DFT results

bare Ir(111), ordered monolayer of the phosphonic acid C11H26NO3P (R-PO(OH)2 → RPO3H* + ½ H2, R = 11-aminoundecyl), 3.93 molecules per nm², 1 per cell by optB88-vdW on rev-vdW-DF2 geometries (remark: not checked against measurements; noisy by about 0.05 eV) => work function Φ of the uncoated substrate 5.77 eV